Calculated properties

According to harmonic transition-state theory on rev-vdW-DF2, the reaction SiF3I* → SiF3* + I* on Co/Si-terminated CoSi2(110) (remark: this method missed its lab check on barriers) has a log10 of the forward rate coefficient in s⁻¹ at 200 °C of 9.2, a log10 of the forward rate coefficient in s⁻¹ at 300 °C of 9.8, a log10 of the forward rate coefficient in s⁻¹ at 400 °C of 10.2, a log10 of the reverse reaction rate per site in s⁻¹ at unit coverages and 300 °C of -0.7 and a log10 of the reaction probability per gas-surface collision at 300 °C of -2.4.

According to harmonic transition-state theory on RPBE//rev-vdW-DF2, the reaction Rh(Me-amd)(CO)2* → Rh(Me-amd)(CO)* + CO* on Rh(111) precovered with 10.2 H per nm² (1.57 nm² cell, Me-amd: N,N'-dimethylacetamidinate) (remark: a ligand is bound by another atom than usual; may be too fast, as any rise to the separated fragments isn't counted) has a log10 of the forward rate coefficient in s⁻¹ at 200 °C of 11.5, a log10 of the forward rate coefficient in s⁻¹ at 300 °C of 11.7 and a log10 of the forward rate coefficient in s⁻¹ at 400 °C of 11.9.